DFT results

carbon on the oxygen site near the interface of a-SiO2 on a-InGaZnO4, at a depth of 2.5 Å in amorphous InGaZnO4 from interface 2; TASK (remark: one site in one model; a metastable level in HSE06; includes a wider rearrangement of the stack; an unsure charge correction; its depth differs with its charge; the same calculation in HSE06 missed its lab check); transition level above valence band of amorphous InGaZnO4 (+3/+2) 1.02 eV